Calculated properties

Q: What does r2SCAN give for intermetallic La$_3$MgSn$_{12}$ (P4/mmm, No. 123)?
A: The average QTAIM atomic volume of La is 23.1 Å^3, the average QTAIM atomic volume of Mg is 8.0 Å^3 and the average QTAIM atomic volume of Sn is 29.7 Å^3.

Task: estimate the r2SCAN result for potassium thorium iridium oxide (K$_2$ThIrO$_6$) (Fm$\bar{3}$m, No. 225).
Answer: average QTAIM atomic volume of K 17.7 Å^3, average QTAIM atomic volume of Th 17.7 Å^3, average QTAIM atomic volume of Ir 10.4 Å^3 and average QTAIM atomic volume of O 14.2 Å^3

Q: What does r²SCAN+U give for Ni1 O6 Sb1 Sr2 (I4/m, No. 87)?
A: The average QTAIM atomic volume of Sr is 15.4 Å^3, the average QTAIM atomic volume of Ni is 7.7 Å^3, the average QTAIM atomic volume of Sb is 8.6 Å^3 and the average QTAIM atomic volume of O is 12.4 Å^3.

Q: What does r2SCAN give for Cu$_3$(PO$_4$)$_2$ (cupric phosphate) (P$\bar{1}$, No. 2)?
A: The average QTAIM atomic volume of Cu is 10.5 Å^3, the average QTAIM atomic volume of P is 2.8 Å^3 and the average QTAIM atomic volume of O is 13.2 Å^3.

Q: What does r²SCAN+rVV10 give for potassium neptunium zirconium sulfide (K$_3$Np$_2$ZrS$_6$) (C2/m, No. 12)?
A: The average QTAIM atomic volume of K is 20.5 Å^3, the average QTAIM atomic volume of Np is 21.1 Å^3, the average QTAIM atomic volume of Zr is 14.1 Å^3 and the average QTAIM atomic volume of S is 31.1 Å^3.

Q: What does r2SCAN give for TaNb5C6 (C2/m)?
A: The average QTAIM atomic volume of Ta is 10.7 Å^3, the average QTAIM atomic volume of Nb is 10.8 Å^3 and the average QTAIM atomic volume of C is 11.7 Å^3.

Task: estimate the r²SCAN+rVV10 result for barium strontium sulfide (BaSr$_5$S$_6$) (C2/m, No. 12).
Answer: average QTAIM atomic volume of Ba 26.1 Å^3, average QTAIM atomic volume of Sr 19.1 Å^3 and average QTAIM atomic volume of S 36.0 Å^3

Task: estimate the r2SCAN result for intermetallic Fe$_3$Ni$_{12}$Pt (P4/mmm, No. 123).
Answer: average QTAIM atomic volume of Fe 10.2 Å^3, average QTAIM atomic volume of Ni 10.9 Å^3 and average QTAIM atomic volume of Pt 16.4 Å^3

Q: What does r2SCAN give for intermetallic CuZn$_4$ (I4/m, No. 87)?
A: The average QTAIM atomic volume of Cu is 13.3 Å^3 and the average QTAIM atomic volume of Zn is 13.3 Å^3.

Q: What does r2SCAN give for titanium niobium silicide (Ti$_5$Nb$_5$Si$_6$) (Amm2, No. 38)?
A: The average QTAIM atomic volume of Ti is 10.3 Å^3, the average QTAIM atomic volume of Nb is 16.5 Å^3 and the average QTAIM atomic volume of Si is 19.1 Å^3.

Q: What does r2SCAN give for Ti3MoMn4 (P4/mmm)?
A: The average QTAIM atomic volume of Ti is 10.0 Å^3, the average QTAIM atomic volume of Mo is 15.0 Å^3 and the average QTAIM atomic volume of Mn is 15.3 Å^3.

Task: estimate the r²SCAN+rVV10 result for Li2ZrGeTe4 (P2/m).
Answer: average QTAIM atomic volume of Li 4.2 Å^3, average QTAIM atomic volume of Zr 15.4 Å^3, average QTAIM atomic volume of Ge 18.8 Å^3 and average QTAIM atomic volume of Te 41.2 Å^3

Q: What does r²SCAN+rVV10 give for Zr2TaTe6 (C2/m)?
A: The average QTAIM atomic volume of Zr is 14.9 Å^3, the average QTAIM atomic volume of Ta is 16.2 Å^3 and the average QTAIM atomic volume of Te is 36.7 Å^3.

Task: estimate the r²SCAN+rVV10 result for H2 O4 Se1 (P2$_1$2$_1$2$_1$, No. 19).
Answer: average QTAIM atomic volume of H 1.3 Å^3, average QTAIM atomic volume of Se 8.2 Å^3 and average QTAIM atomic volume of O 16.2 Å^3

Q: What does r²SCAN+rVV10 give for La2SiTe (P63/mmc)?
A: The average QTAIM atomic volume of La is 24.5 Å^3, the average QTAIM atomic volume of Si is 38.0 Å^3 and the average QTAIM atomic volume of Te is 44.7 Å^3.

Q: What does r2SCAN give for Sc2TaC3 (C2/m)?
A: The average QTAIM atomic volume of Sc is 9.0 Å^3, the average QTAIM atomic volume of Ta is 11.1 Å^3 and the average QTAIM atomic volume of C is 14.3 Å^3.